HSEsol run on Cd₄Mg₂S₄SeTe in Cm (remark: doubtful: it includes the strain energy of another functional's geometry) finished: formation energy referenced to the Cm phases of Mg₂Cd₄Se₅Te and Mg₂Cd₄S₅Te = 1.360 meV/atom